Simulation summary

- Mo monomer on a monolayer of W strained pseudomorphically to Ta(110): RPBE (remark: not checked against measurements; the added element's arrangement is assumed) activation energy for adatom hopping along the easiest direction 0.899 eV
- H at the coincidence interface of Mo(110) with Ru(0001), one solute atom per 1.05 nm², matched at 15:16 surface cells, rotated by 24.7°, Ru strained by 3% and 0.9%: RPBE (remark: not checked against measurements; an idealized interface, with no sites tried inside the Ru) E_seg,min (from a bulk Mo interstitial site, negative if bound) -0.47 eV
- theta-Al2O3 [C2/m], Al vacancy adjacent to a Ga-for-Al substitution, at the lowest point of the migration energy curve: PBEsol (remark: a rival form or path lies close; not checked against measurements) lowest principal value of the elastic dipole tensor for q = -3, E_F = E_VBM (positive = expansive) -5.6 eV, intermediate principal value of the elastic dipole tensor (positive = expansive) for charge state -3, Fermi level at the VBM 9.1 eV, P_max(q = -3, E_F = E_VBM), largest eigenvalue of the elastic dipole tensor (positive = expansion) 12.2 eV
- oxygen vacancy near the a-SiO2/a-InGaZnO4 interface, interface 2, depth 2.2 Å into a-InGaZnO4, CN(Ga) = 1, CN(Zn) = 2: HSE06 (remark: one site in one model; a metastable level; the glass itself may hold the carrier; this method missed its lab check; includes rebonding) vertical transition level relative to the a-InGaZnO4 valence band maximum, q = +1 → 0 3.11 eV, structural relaxation energy after vertical charging, q = +1 to q = 0 1.01 eV, vertical transition level relative to the a-InGaZnO4 valence band maximum, q = 0 → +1 0.21 eV, structural relaxation energy after vertical charging, q = 0 to q = +1 1.89 eV, total mass-weighted displacement, +1/0 22.5 amu^½ Å
- gas-phase reaction GaMeCl2 → GaCl2 + Me: r2SCAN-D4//PBE0-D3(BJ) (remark: not checked against measurements) ΔH_diss(298 K) of the bond 291.6 kJ/mol
- gaseous [SbF3]2: PBE0-D3(BJ) dipole moment μ 0.02 D, HOMO energy, E_HOMO -9.62 eV, computed frontier orbital energy gap 7.65 eV, E_ZPE 33.2 kJ/mol, S° at T = 298 K 460 J/(mol K), calculated harmonic wavenumber of the strongest IR absorption band 568 1/cm
- O interstitial in amorphous In-Ga-Zn-O (In:Ga:Zn = 1:3:6), at a site where it rests at charge 0 as a peroxide ion, with O bonded to Zn at 2.04 Å, In at 2.27 Å, Zn at 2.34 Å, and O bonded to Zn at 1.99 Å, Zn at 2.12 Å: r2SCAN (remark: a learned potential made the glass; not checked against measurements, and a related check on crystals missed; a single hole may be bound too weakly; one site in one model) charge-state transition level (−/0) under the CBM 0.93 eV, charge-state transition level (2−/−) under the CBM 0.79 eV, charge-state transition level (−/0) referenced to the VBM 0.42 eV, charge-state transition level (2−/−) referenced to the VBM 0.56 eV
- reaction BOCl(g) + e⁻ → BCl⁺(g) + O(g) + 2e⁻: CCSD(T)//ωB97X-D3(BJ) (remark: not checked against measurements) E_th (thermochemical, 0 K) 18.06 eV
- amorphous InGaZnO4, Ga atom (bonded to 4 O; 3.94 Å from the defect) at interstitial H (charge +1; as a hydroxyl; nearest metals Zn at 2.4 Å, In at 2.7 Å, In at 2.9 Å, Zn at 2.9 Å and In at 2.9 Å): LAK on r2SCAN geometries (remark: such values missed their lab check; a learned potential made the glass; includes a lasting rearrangement of the glass) C_Q (e²qQ/h) of ⁷¹Ga 11.7 MHz
- bare Cu(111) slab, C atom (bonded to 4 C) of intact adsorbed tBuCOOH, surface concentration Γ = 1.14 nm⁻²: PBEsol ΔSCF on r2SCAN+rVV10 geometries (remark: not checked against measurements; the hole is probably overscreened in this small cell; a charge-transfer final state, so the main line may lie higher) core-level C 1s binding-energy shift (relative to C bonded to 4 C in gaseous tBuCOOH, after adding the adsorbate-free surface's work function) -0.52 eV
- a free-standing (001) film of 2 cation layers cut from polar orthorhombic (Pca21) Hf0.5Zr0.5O2, polar axis c, Hf and Zr in alternate planes, in-plane lattice relaxed, with areas as cut, bare, faces named by its polarization as cut: r2SCAN+rVV10 (remark: not checked against measurements; the film left that phase as it relaxed, and what it became depends on the search) surface excess energy per unit area relative to the parent crystal, averaged over both sides 1.028 J m⁻², E − E(bulk monoclinic P21/c) 888.0 meV per cation, difference in vacuum energy level, positively poled face minus negatively poled face 0.00 eV
- Si, O interstitial adjacent to In on a lattice site, charge 0, spin 1/2, about Cs symmetry, nucleus: In with 4 Si at 2.51 to 2.65 Å, part of the defect, 2.65 Å from the atom with the most spin: PBEsol on HSE06 geometries net spin within the atom's Voronoi cell 0.100 electrons
- amorphous Ga-Zn oxide (Ga:Zn = 1:2), Zn atom (bonded to 4 O; 3.13 Å from the defect) at interstitial H (charge +1; as a hydroxyl; nearest metals Zn at 2.3 Å, Ga at 2.4 Å, Ga at 2.8 Å, Zn at 3.0 Å and Zn at 3.1 Å): r2SCAN (remark: not checked against measurements; a learned potential made the glass; includes a lasting rearrangement of the glass; without the cell's charged background, about 0.2 eV higher per unit of positive charge; with the core hole its sign may differ) initial-state zinc 1s core-electron binding energy minus its mean value in the film without defects 0.20 eV, initial-state Zn 1s core-level binding energy shift relative to the same atom in the defect-free structure 0.01 eV
- NH2 adsorbed on bare cubic TaN(100), distorted, coverage 0.65 per nm², intact: rev-vdW-DF2 (remark: the same calculation in r2SCAN+rVV10 missed its lab check; the thin slab distorts; the surface is metastable, as it has a lower form) ΔE_ads (negative means binding) -3.73 eV
- 4H-SiC [P63mc], B on C's site next to O on C's site, in its lowest form at each charge: r2SCAN (remark: not checked against measurements) lowest principal value of the elastic dipole tensor for q = -1, E_F = E_VBM (positive = expansive) -4.9 eV, intermediate principal value of the elastic dipole tensor (positive = expansive) for charge state -1, Fermi level at the VBM 12.2 eV, P_max(q = -1, E_F = E_VBM), largest eigenvalue of the elastic dipole tensor (positive = expansion) 26.0 eV
- gas-phase reaction Hf(CH3)2Cp2 + SiF(OSiH3)3 → Hf(CH3)Cp2F + Si(CH3)(OSiH3)3, second reactant: a molecular model of a fluoride; surface modeled: silica: PW6B95-D3(BJ)//ωB97X-D3(BJ) (remark: not checked against measurements) enthalpy change from reactants to products at 298 K -73.4 kJ/mol
- gas-phase dissociative electron attachment e⁻ + Cu(NH2)(acac) → Cu(acac)⁻ + NH2, acac: acetylacetonato: ωB97M-V//ωB97X-D3(BJ) (remark: not checked against measurements; the double hybrid and the other functionals disagree) E_th (thermochemical, 0 K) 2.05 eV
- amorphous In-Ga-Zn oxide (In:Ga:Zn = 5:1:3), O atom (bonded to 3 In and 1 Zn; 2.62 Å from the defect) at an O vacancy holding one H (charge -1; as H on metal; the missing O was bonded to 3 In and 1 Zn; nearest metals In at 1.7 Å, Zn at 2.1 Å, In at 2.5 Å, In at 2.6 Å and In at 3.4 Å): r2SCAN (remark: such values missed their lab check; a learned potential made the glass; it may ionize in a larger cell; metals trap two of the electrons, and in HSE06 such forms are almost never as stable as charge +1) ¹⁷O quadrupole coupling constant (C_Q) 1.99 MHz, η (EFG) 0.35
- amorphous In-Ga-O with In:Ga = 1:5, O atom (neighbours Ga at 1.91 Å (which has 5 O), In at 2.12 Å (6 O), In at 2.13 Å (5 O); 2.78 Å from the defect) at an O vacancy (charge 0; the missing O was bonded to 1 In and 2 Ga; nearest metals In at 1.5 Å, Ga at 1.8 Å, Ga at 2.5 Å, Ga at 3.4 Å and Ga at 3.7 Å): r2SCAN ΔSCF (remark: not checked against measurements; a learned potential made the glass) oxygen 1s core-level binding energy minus its mean value in the film without defects -0.59 eV
- amorphous-SiO2/β-Ga2O3(010) stack, Ga atom (bonded to 6 O at 1.83 to 2.13 Å; 0.7 Å into the β-Ga2O3 from the interface) in a stack: HSE06 (remark: one small model of the interface) ground-state IAO charge of Ga 1.15 e
- Mo(CH2CHCH2)(ads) on Mo(110): rev-vdW-DF2 (remark: this method missed its lab check) E_form (ref. Mo(s), CH4(g), H2(g)) 2.35 eV
- magnesium oxide (MgO), Zn-for-Mg substitution, charge 0, atom: O with 5 Mg at 2.08 to 2.10 Å and 1 Zn at 2.13 Å, 2.1 Å from the defect: HSE06 ΔSCF on r2SCAN geometries (remark: such values missed their lab check) E_B(O 1s) − E_B(O 1s, perfect crystal) -0.02 eV
- clean CoSi2(111) surface with Si–Co–Si trilayer termination, F atom (bonded to C; F-C 1.37 Å; one of 4 alike) of intact adsorbed hexafluorobutadiene, surface concentration Γ = 0.91 nm⁻²: PBEsol ΔSCF on r2SCAN+rVV10 geometries (remark: its lab check passed, but had no case like this; at best metastable, as a reacted form is lower) F 1s core-level binding energy relative to E_F (calibrated against one experimental peak) 685.94 eV
- amorphous In-Zn-O with In:Zn = 1:2, O atom (bonded to 1 In and 3 Zn at 1.96 to 2.18 Å), defect-free quenched configuration #1: HSE06 on r2SCAN geometries (remark: such values missed their lab check; a learned potential made the glass) ¹⁷O quadrupole coupling constant (C_Q) 1.81 MHz